DFT results

BiS<sub>3</sub>Sb [Pnma] was studied in the study of doping limits (r2SCAN+rVV10, against HSE06's band edges), where its n-type Fermi-level pinning position below the conduction band edge equals 0.08 eV and its p-type doping limit above the VBM equals 0.49 eV.